- CaCd2As2 [P-3m1], -1.5% biaxial strain in the (0001) plane: DFT-PBE (remark: doubtful: the gap is so narrow that the bands may be inverted) me* 0.03 m₀
- AlBN2 [P3m1], (0001) in-plane biaxial strain of -3.6%, no out-of-plane cell relaxation: DFT-HSE06 calculated smallest direct gap 6.640 eV